Computed values

Compound; Space group; System; Functional; Result
clean Cu(100) surface; -; "surface Cu atom (bonded to 8 Cu, and to S of the adsorbate; 0.1 Å above the adsorbate-free surface's top heavy atom) beside intact adsorbed H2S, coverage = 0.99/nm2"; r2SCAN on r2SCAN+rVV10 geometries; "ground-state QTAIM charge of Cu 0.10 e; Bader charge on Cu in the core-hole state, including the charge of the hole 0.59 e"
Ta₄N₃; I4/mmm; Cu on the Ta site, rocksalt superstructure with ordered vacancies, minimum over the inequivalent sites; r2SCAN meta-GGA; "partial charge on copper from Bader analysis 0.16 e; local magnetic moment on Cu 0 μ_B; trace of the relaxation volume tensor -0.8 Å^3; d_min(Cu-N) 2.31 Å; d_min(Cu-Ta) 2.65 Å"
dinickel silicide; Pnma; Cu on the Ni site, lowest-energy inequivalent site; r2SCAN meta-GGA; "partial charge on copper from Bader analysis 0.03 e; local magnetic moment on Cu 0 μ_B; trace of the relaxation volume tensor 1.7 Å^3; d_min(Cu-Si) 2.39 Å; d_min(Cu-Ni) 2.51 Å"
nickel disilicide; Fm3̄m; Cu on the Ni site; r2SCAN meta-GGA; "partial charge on copper from Bader analysis -0.65 e; local magnetic moment on Cu 0 μ_B; trace of the relaxation volume tensor 5.3 Å^3; d_min(Cu-Si) 2.38 Å"